Compound; Case; Theory; Mean distance between bonded tin and bromine atoms [angstrom]; Shortest Br···Br contact between neighboring molecules [angstrom]; Nearest Sn–Br distance between neighboring molecules [angstrom]
solid SnBr4; molecular crystal, space group P21/c, 4 formula units per primitive cell; rev-vdW-DF2; 2.482; 3.85; 4.19